At the PET-OMAD-S+D3(BJ) (machine-learned potential) level, GaAgTeS [I212121, No. 24] shows a highest zone-centre vibration of the computed cell of 332.2 cm⁻¹ and an energy of mixing from AgGaS2 and AgGaTe2 in the I-42d structure of 26.64 meV/atom.

According to DFT-r2SCAN, SrO [P63/mmc, No. 194] has a highest zone-centre vibration of the computed cell of 479.8 cm⁻¹.

According to DFT-HSE06, ZrCaN2 [R-3m, No. 166] has a highest zone-centre vibration of the computed cell of 624.7 cm⁻¹.

According to PET-OMAD-S (machine-learned potential), Ta4TiHf3Ge4 [I4mm, No. 107] has a highest zone-centre vibration of the computed cell of 245.7 cm⁻¹ and an energy of mixing from HfTaGe and TiTaGe in the P4/nmm structure of 6.844 meV/atom.

At the PET-OMat-S (machine-learned potential) level, ScLi2NaP2 [P-3m1, No. 164] shows a highest zone-centre vibration of the computed cell of 485.4 cm⁻¹.

At the DFT-HSE06 level, CsTlCu2Br2Cl2 [C2] (remark: doubtful: it relaxed to a cell whose proportions differ from the given one's by over 8%) shows a highest zone-centre vibration of the computed cell of 384.1 cm⁻¹ and an energy of mixing from CsTlCu2Cl4 and CsTlCu2Br4 in the I222 structure of 2.83 meV/atom.

According to PET-OMAD-S+D3(BJ) (machine-learned potential), ZnSiP2 [Cm, No. 8] has a highest zone-centre vibration of the computed cell of 517.3 cm⁻¹.

At the PET-MAD-S 1.6+D3(BJ) (machine-learned potential) level, AlS [C2/m, No. 12] shows a highest zone-centre vibration of the computed cell of 472.1 cm⁻¹.

At the DFT-HSE06 level, Rb3ScCl6 [R-3] shows a highest zone-centre vibration of the computed cell of 281.1 cm⁻¹.

At the r²SCAN+rVV10 level, PtNiGeO6 [Cm, No. 8] shows a highest zone-centre vibration of the computed cell of 642.7 cm⁻¹ and an energy of mixing from Ni2GeO6 and Pt2GeO6 in the C2/m structure of 12.07 meV/atom.

At the DFT-r2SCAN level, ZnKCsO2 [I4mm, No. 107] shows a highest zone-centre vibration of the computed cell of 772.8 cm⁻¹.

According to r²SCAN+D3(BJ), BiSb3S4TeSe [Cm, No. 8] has a highest zone-centre vibration of the computed cell of 269.9 cm⁻¹ and an energy of mixing from BiSb3S4Te2 and BiSb3S4Se2 in the Cm structure of 1.705 meV/atom.

At the PET-OMAD-S (machine-learned potential) level, chalcopyrite ZnGeAs2 [I-42d] shows a highest zone-centre vibration of the computed cell of 266.1 cm⁻¹.

At the SevenNet-0+D3(BJ) (machine-learned potential) level, GaInScLu2N5 [Imm2, No. 44] shows a highest zone-centre vibration of the computed cell of 561.7 cm⁻¹.

At the DFT-r2SCAN level, Ti2TaVMn [Fmm2] (remark: doubtful) shows a highest zone-centre vibration of the computed cell of 252.1 cm⁻¹.

According to DFT-PBEsol, AcInTe2 [P21/m] has a highest zone-centre vibration of the computed cell of 149.2 cm⁻¹.

According to HSE06+D3(BJ), N2IBrCl2 [P-1] (remark: doubtful: the cell may not be fully relaxed) has a highest zone-centre vibration of the computed cell of 2467 cm⁻¹.

According to EAM (force field), AlPdZr [Imma, No. 74] has a highest zone-centre vibration of the computed cell of 383.0 cm⁻¹.

At the BEEF-vdW level, PbSeS [Ima2, No. 46] shows a highest zone-centre vibration of the computed cell of 364.1 cm⁻¹.

At the DFT-PBEsol level, Cd6Se5S [P31m, No. 157] shows a highest zone-centre vibration of the computed cell of 264.7 cm⁻¹ and an energy of mixing from CdS and CdSe in the P63mc structure of 1.689 meV/atom.

At the DFT-r2SCAN level, B-V2O5 shows a highest zone-centre vibration of the computed cell of 966.2 cm⁻¹.

At the DFT-PBEsol level, Tl2LiNa2Br5 [C2/m, No. 12] shows a highest zone-centre vibration of the computed cell of 214.7 cm⁻¹ and a hole mass (harmonic mean over directions) of 0.854 m_e.

According to DFT-HSE06, PdTlCsS2 [Cm, No. 8] has a highest zone-centre vibration of the computed cell of 333.9 cm⁻¹.

At the DFT-r2SCAN level, Hg2Cd2Se2STe [Pm, No. 6] shows a highest zone-centre vibration of the computed cell of 242.3 cm⁻¹ and an energy of mixing from Cd2Hg2Se3Te and Cd2Hg2S3Te in the Pm structure of 2.019 meV/atom.